- Ti diffusion along the Σ5 (001) twist grain boundary in fcc Rh: RPBE (remark: the same calculation in r2SCAN missed its lab check; may depend on the cell's width) excess energy of interstitial or interstitialcy Ti over the most favorable Ti state there 1.53 eV